Computed values

We ran HSE06 hybrid DFT on BaRhZn₂ (R3m) and found that its density of states within about 0.4 eV of the Fermi level is 0.415 states/eV per atom.
We ran DFT-LDA on a neutral hydrogen interstitial defect in O₈Rb (P4/mmm) (supercell size: 36 atoms) and found that its density of states within about 0.4 eV of the Fermi level is 0.382 states/eV per atom.
We ran r²SCAN+rVV10 on neutral antisite aluminum on the molybdenum sublattice (site 1 of 2) in Al₂Mo₅Ru (P4̄m2) (supercell size: 32 atoms) and found that its density of states within about 0.4 eV of the Fermi level is 0.504 states/eV per atom.
We ran DFT (PBEsol) on chlorine replacing fluorine (site 1 of 2) in post-perovskite CoF₃Na (substituted fraction x = 1/18) and found that its density of states within about 0.4 eV of the Fermi level is 0.618 states/eV per atom, its spin polarisation near the Fermi level is -98.16 %, its net spin moment of the cell is 18 μB and its largest spin moment on one atom is 2.634 μB.
When a neutral platinum monovacancy (next to 3 In and 3 Pt) in Ba₂InPt₄Sn (P3̄m1) (supercell size: 32 atoms) is calculated with HSE06 hybrid DFT, the density of states within about 0.4 eV of the Fermi level is 0.375 states/eV per atom.
When Ti substituting for Cr in CrPd3Au2 (P2/m) (1 in 4) is calculated with DFT (PBEsol), the density of states within about 0.4 eV of the Fermi level is 0.773 states/eV per atom, the spin polarisation near the Fermi level is 9.66 %, the net spin moment of the cell is 3.246 μB and the largest spin moment on one atom is 3.298 μB.
We ran DFT (PBEsol) on Cu substituting for Co (site 4 of 5) in Co5Pd2Ni (R3m) (20% Cu) (remark: doubtful) and found that its density of states within about 0.4 eV of the Fermi level is 1.121 states/eV per atom, its spin polarisation near the Fermi level is -64.62 % and its net spin moment of the cell is 7.961 μB.
We ran HISS on a neutral silicon monovacancy (site 2 of 2) in Ba₂Si₃Zn (Fmmm) (supercell size: 24 atoms) and found that its density of states within about 0.4 eV of the Fermi level is 0.352 states/eV per atom.